Calculated properties

Zn(IO₃)Cl (R3), wavelength: 532 by crystal optics for second-harmonic generation (r2SCAN+rVV10's bands, shifted to HSE06's gap) → birefringence at 532 nm 0.050, shortest phase-matched harmonic 430 nm